First-principles data

Cu2CdGeSe3S (001) in Cm, No. 8 | HSE06, as a correction to r2SCAN | electron affinity by HSE06 4.30 eV | ionisation energy by HSE06 at the most stable face 5.38 eV
cation-ordered rock salt lithium orthoniobate (100) | HSE06, as a correction to r2SCAN | electron affinity by HSE06 1.68 eV | ionisation energy by HSE06 at the most stable face 7.33 eV
CaSmAlO4 (110) in I4mm, No. 107 | HSE06, as a correction to r2SCAN (remark: about 1.6 eV less on a face of like energy; 4f levels left out) | electron affinity by HSE06 2.33 eV | ionisation energy by HSE06 at the most stable face 7.23 eV
Ba3Bi2O8 (11-20) in R-3m, No. 166 | HSE06, as a correction to r2SCAN (remark: the crystal distorts in a learned potential) | electron affinity by HSE06 4.38 eV | ionisation energy by HSE06 at the most stable face 7.44 eV
La2SiO5 (lanthanum oxyorthosilicate) in P21/c, No. 14, (10-1) surface | HSE06, as a correction to r2SCAN | electron affinity by HSE06 0.69 eV | ionisation energy by HSE06 6.91 eV
Ca3MoO6 (11-20) in R-3, No. 148 | HSE06, as a correction to r2SCAN (remark: from the mean of two faces 0.7 eV apart) | electron affinity by HSE06 2.14 eV | ionisation energy by HSE06 6.16 eV
CdZnSi2As4 (110) in I-4, No. 82 | HSE06, as a correction to r2SCAN | electron affinity by HSE06 3.71 eV | ionisation energy by HSE06 at the most stable face 5.41 eV
wurtzite-stannite copper cadmium germanium sulfide (010) | HSE06, as a correction to r2SCAN | electron affinity by HSE06 4.16 eV | ionisation energy by HSE06 at the most stable face 5.87 eV